Simulation summary

Compound	Space group	Functional	Formation energy [eV/atom]
Ti2VAl2	Amm2	PBEsol	-0.26
ordered TiMoGe0.5Si0.5	P4mm, No. 99	PBEsol	-0.50
TiCoIrAl	Pmmm, No. 47	PBEsol	-0.73
Ti2AuC MAX phase	-	PBEsol	-0.72